compound, symmetry, system, method, remark, result
Ca3Sn, P6_3/mmc, "(0001) face, 8.3 Å thin film", optB88-vdW, -, density of states within about 0.2 eV of the Fermi level 0.555 states/eV per atom
Zr6NO2, Pnnm, "(001) face, 19.4 Å thin film", LDA, -, density of states within about 0.2 eV of the Fermi level 0.630 states/eV per atom
VPt7, I4/mmm, "(100) face, 7.8 Å thin film", LDA, -, density of states within about 0.2 eV of the Fermi level 1.130 states/eV per atom; spin polarisation near the Fermi level 15.04 %; largest spin moment on one atom 0.977 μB
LaPdGe2Si, -, "slab cut parallel to the (100) plane, ca. 11 Å thick, in the ordered crystal's own setting, outermost La sites occupied by Pr", PBEsol, doubtful, density of states within about 0.2 eV of the Fermi level 0.938 states/eV per atom; spin polarisation near the Fermi level 55.72 %
WMo, -, "slab cut parallel to the (100) plane, ~8 Å thick, outermost Mo replaced by Ta", LDA, -, density of states within about 0.2 eV of the Fermi level 0.932 states/eV per atom
SnGe3, R-3, -, r2SCAN+rVV10, -, density of states within about 0.2 eV of the Fermi level 0.196 states/eV per atom
InVSe2, P-6m2, "(11-20) surface, 9.8 Å film", LDA, -, density of states within about 0.2 eV of the Fermi level 0.507 states/eV per atom
TaMo, P4mm, "(110) face, 9.0 Å thin film", HSE06, -, density of states within about 0.2 eV of the Fermi level 0.644 states/eV per atom
IrPt8, I4/mmm, "(100) face, 8.3 Å thin film", vdW-DF-cx, -, density of states within about 0.2 eV of the Fermi level 1.978 states/eV per atom
MgSc3In2, -, "slab cut parallel to the (110) plane, ~8 Å thick, outermost In replaced by Al", PBEsol, -, density of states within about 0.2 eV of the Fermi level 1.282 states/eV per atom
Fe2C, Pbcm, "(010) face, 9.7 Å thin film", PBEsol, -, density of states within about 0.2 eV of the Fermi level 0.874 states/eV per atom; spin polarisation near the Fermi level -31.98 %; largest spin moment on one atom 2.500 μB
NbW2, Cmmm, "(100) face, 6.4 Å thin film", r2SCAN+rVV10, -, density of states within about 0.2 eV of the Fermi level 1.057 states/eV per atom
Ag5Al2, R-3m, -, optB88-vdW, -, density of states within about 0.2 eV of the Fermi level 0.278 states/eV per atom
UNCl, P4/nmm, "(100) face, 15.3 Å thin film", PBEsol, doubtful, density of states within about 0.2 eV of the Fermi level 1.833 states/eV per atom; spin polarisation near the Fermi level 99.39 %
AgFeO2, -, "slab cut parallel to the (001) plane, with a thickness of about 10 Å, orientation given in the ordered crystal's own axes", optPBE-vdW, -, density of states within about 0.2 eV of the Fermi level 0.373 states/eV per atom; spin polarisation near the Fermi level -84.55 %; largest spin moment on one atom 2.549 μB
Zr3Co2Cu3, P-62m, -, HSEsol, -, density of states within about 0.2 eV of the Fermi level 0.676 states/eV per atom
Sc2RuZn4, P4/nmm, "(100) face, 10.0 Å thin film", r2SCAN, -, density of states within about 0.2 eV of the Fermi level 0.324 states/eV per atom
CaCu8As4, I4/m, "(101) face, 10.7 Å thin film", PBEsol, -, density of states within about 0.2 eV of the Fermi level 0.373 states/eV per atom
IrRh2Co4, C2/m, "(100) surface, 8.5 Å film", LDA, -, density of states within about 0.2 eV of the Fermi level 1.574 states/eV per atom; spin polarisation near the Fermi level -20.96 %; largest spin moment on one atom 1.797 μB
TiNb5, Cmmm, "(100) face, 4.6 Å thin film", HSEsol, -, density of states within about 0.2 eV of the Fermi level 1.068 states/eV per atom
Au4GaSnSb2, I4/mmm, "(100) face, 14.0 Å thin film", PBEsol, doubtful, density of states within about 0.2 eV of the Fermi level 0.470 states/eV per atom
Ti4GaC2Se, P-6m2, -, rMS-RPBEl, -, density of states within about 0.2 eV of the Fermi level 0.257 states/eV per atom
Mg2HfGa5, I4/mmm, "(100) face, 10.0 Å thin film", r2SCAN+SOC, -, density of states within about 0.2 eV of the Fermi level 0.410 states/eV per atom
NiCu, C2/m, "(001) face, 7.7 Å thin film", r2SCAN, -, density of states within about 0.2 eV of the Fermi level 0.966 states/eV per atom; spin polarisation near the Fermi level -62.97 %; largest spin moment on one atom 0.580 μB
ZrFeNiSi2, I-4m2, -, r2SCAN, -, density of states within about 0.2 eV of the Fermi level 0.497 states/eV per atom; shear modulus (Hill average) 116.4 GPa; Young's modulus (Hill average) 290.6 GPa; elastic constant C11 323.7 GPa; elastic constant C12 128.4 GPa; elastic constant C13 123.1 GPa
YScPt, P-62m, "(10-10) face, 6.1 Å thin film", r2SCAN, -, density of states within about 0.2 eV of the Fermi level 1.432 states/eV per atom
FeIr2, P-3m1, -, vdW-DF-cx, -, density of states within about 0.2 eV of the Fermi level 1.007 states/eV per atom; mean Fermi velocity 4.559 10⁵ m/s; spin polarisation near the Fermi level -6.28 %; largest spin moment on one atom 2.466 μB
Ti4CrGa3, I4/mmm, -, PBEsol, -, density of states within about 0.2 eV of the Fermi level 0.700 states/eV per atom; shear modulus (Hill average) 36.55 GPa; Young's modulus (Hill average) 101.1 GPa; elastic constant C11 231.1 GPa; elastic constant C12 57.77 GPa; elastic constant C13 141.1 GPa
Cr4Ru, -, "(100) film, about 10 Å thick ({210} on the underlying cubic axes), with W for the outermost Cr", LDA, -, density of states within about 0.2 eV of the Fermi level 1.097 states/eV per atom
Zr2AuAl2, P4/mbm, "(100) face, 16.4 Å thin film", HISS+SOC, -, density of states within about 0.2 eV of the Fermi level 0.292 states/eV per atom
ScIrGa2, Cmcm, "(110) face, 3.8 Å thin film", rMS-RPBEl, doubtful, density of states within about 0.2 eV of the Fermi level 0.479 states/eV per atom
Au2Ag6Sb, Immm, "(010) face, 17.4 Å thin film", HSE06, -, density of states within about 0.2 eV of the Fermi level 0.266 states/eV per atom